Calculated properties

## amorphous phase of InGaZnO4 (270 K/ps quench), O atom (bonded to 3 In and 1 Ga; 3.02 Å from the defect) at an O vacancy (charge +2; the missing O was bonded to 1 In, 1 Ga and 1 Zn; nearest metals Zn at 2.0 Å, In at 2.3 Å, Ga at 2.5 Å, Zn at 3.1 Å and In at 3.3 Å)
r2SCAN results
remark: such values missed their lab check; a learned potential made the glass
¹⁷O QCC (C_Q): 2.50 MHz
electric-field-gradient (EFG) asymmetry η: 0.68

## amorphous In-Ga-Zn oxide (In:Ga:Zn = 3:1:1), O atom (bonded to 2 In and 1 Ga at 1.81 to 2.14 Å), defect-free, quenched sample 3
LAK on r²SCAN geometries results
remark: such values missed their lab check; a learned potential made the glass
¹⁷O QCC (C_Q): 4.71 MHz

## amorphous In-Zn-O with In:Zn = 1:3, O atom (bonded to 1 In and 3 Zn; to 1 In and 4 Zn without the defect; 2.60 Å from the defect) at interstitial H (charge -1; as H on metal; nearest metals Zn at 1.6 Å, Zn at 1.7 Å, Zn at 2.6 Å, Zn at 2.6 Å and Zn at 2.8 Å)
LAK on r²SCAN geometries results
remark: such values missed their lab check; a learned potential made the glass; usually not the lowest form at this charge; includes a lasting rearrangement of the glass
¹⁷O QCC (C_Q): 2.02 MHz

## amorphous In-Ga-O with In:Ga = 3:1, O atom (bonded to 2 In and 1 Ga at 1.83 to 2.11 Å) (the higher in coupling of 2 such), defect-free, quenched sample 2
r²SCAN with semicore states results
remark: such values missed their lab check; a learned potential made the glass
¹⁷O QCC (C_Q): 5.74 MHz

## In-Ga-Zn oxide (amorphous, 2:1:2 metal atomic ratio), O atom (bonded to 3 In at 2.05 to 2.15 Å), defect-free, quenched sample 3
r2SCAN results
remark: such values missed their lab check; a learned potential made the glass
¹⁷O QCC (C_Q): 5.69 MHz
electric-field-gradient (EFG) asymmetry η: 0.25

## In-Ga-Zn oxide (amorphous, 1:1:4 metal atomic ratio), O atom (bonded to 1 In, 1 Ga and 1 Zn at 1.81 to 2.11 Å), defect-free, quenched sample 1
LAK on r²SCAN geometries results
remark: such values missed their lab check; a learned potential made the glass
¹⁷O QCC (C_Q): 3.47 MHz

## In-Ga-Zn oxide (amorphous, 10:1:1 metal atomic ratio), O atom (bonded to 2 In and 1 Ga; 2.67 Å from the defect) at interstitial H (charge -1; as H on metal; nearest metals In at 1.8 Å, In at 1.9 Å, Ga at 3.1 Å, Ga at 3.3 Å and In at 3.3 Å)
r2SCAN results
remark: such values missed their lab check; a learned potential made the glass; usually not the lowest form at this charge; includes a lasting rearrangement of the glass
¹⁷O QCC (C_Q): 4.55 MHz
electric-field-gradient (EFG) asymmetry η: 0.21

## amorphous In-Ga-Zn oxide (In:Ga:Zn = 1:3:6), O atom (bonded to 1 In, 1 Ga and 1 Zn; 3.15 Å from the defect) at interstitial H (charge -1; as H on metal; nearest metals Zn at 1.7 Å, In at 1.8 Å, In at 2.7 Å, Zn at 3.3 Å and In at 3.4 Å)
r2SCAN results
remark: such values missed their lab check; a learned potential made the glass; usually not the lowest form at this charge
¹⁷O QCC (C_Q): 5.95 MHz
electric-field-gradient (EFG) asymmetry η: 0.42

## amorphous In-Ga-Zn oxide (In:Ga:Zn = 4:2:3), O atom (bonded to 2 In and 2 Zn at 1.96 to 2.12 Å), defect-free, quenched sample 4
r²SCAN with semicore states results
remark: such values missed their lab check; a learned potential made the glass
¹⁷O QCC (C_Q): -1.59 MHz

## In-Ga-Zn oxide (amorphous, 2:1:3 metal atomic ratio), O atom (bonded to 2 In and 2 Zn; 2.82 Å from the defect) at an O vacancy holding one H (charge +1; as H on metal; the missing O was bonded to 2 In and 1 Zn; nearest metals Zn at 1.8 Å, In at 2.0 Å, In at 2.3 Å, In at 3.3 Å and Zn at 3.5 Å)
HSE06 on r²SCAN geometries results
remark: such values missed their lab check; a learned potential made the glass
¹⁷O QCC (C_Q): -2.04 MHz

## amorphous Ga-Zn-O with Ga:Zn = 2:1, O atom (bonded to 3 Ga; to 2 Ga without the defect; 2.57 Å from the defect) at interstitial H (charge -1; as a hydroxyl; nearest metals Ga at 2.4 Å, Ga at 2.4 Å, Ga at 2.5 Å, Ga at 2.5 Å and Ga at 2.6 Å)
LAK on r²SCAN geometries results
remark: such values missed their lab check; a learned potential made the glass; metals trap two of the electrons, and in HSE06 such forms are almost never as stable as charge +1; the sign means little, as η is near 1
¹⁷O QCC (C_Q): 3.16 MHz

## amorphous In-Ga-O with In:Ga = 1:1, O atom (bonded to 2 In and 2 Ga at 1.88 to 2.37 Å), defect-free, quenched sample 3
HSE06 on r²SCAN geometries results
remark: such values missed their lab check; a learned potential made the glass
¹⁷O QCC (C_Q): -2.40 MHz

## In-Ga-Zn oxide (amorphous, 4:1:1 metal atomic ratio), O atom (neighbours Zn at 1.93 Å (which has 4 O), In at 2.07 Å (5 O), In at 2.16 Å (5 O); 2.56 Å from the defect) at interstitial H (charge -1; as H on metal; nearest metals In at 1.9 Å, Zn at 2.0 Å, In at 2.0 Å, Ga at 3.2 Å and In at 3.5 Å)
r2SCAN results
remark: such values missed their lab check; a learned potential made the glass; usually not the lowest form at this charge; the sign means little, as η is near 1
¹⁷O QCC (C_Q): 3.05 MHz
electric-field-gradient (EFG) asymmetry η: 0.91

## amorphous In-Zn oxide (In:Zn = 1:5), O atom (bonded to 1 In and 3 Zn at 1.94 to 2.19 Å), defect-free, quenched sample 2
r²SCAN with semicore states results
remark: such values missed their lab check; a learned potential made the glass
¹⁷O QCC (C_Q): -3.20 MHz

## In-Ga-Zn oxide (amorphous, 5:1:6 metal atomic ratio), O atom (bonded to 2 In and 2 Zn; 3.60 Å from the defect) at interstitial H (charge +1; as a hydroxyl; nearest metals Zn at 2.2 Å, Zn at 2.5 Å, In at 2.6 Å, In at 2.7 Å and Ga at 2.9 Å)
r2SCAN results
remark: such values missed their lab check; a learned potential made the glass
¹⁷O QCC (C_Q): 1.27 MHz
electric-field-gradient (EFG) asymmetry η: 0.59

## amorphous In-Ga-O with In:Ga = 1:5, O atom (bonded to 3 Ga at 1.88 to 1.96 Å), defect-free, quenched sample 1
HSE06 on r²SCAN geometries results
remark: such values missed their lab check; a learned potential made the glass
¹⁷O QCC (C_Q): -3.02 MHz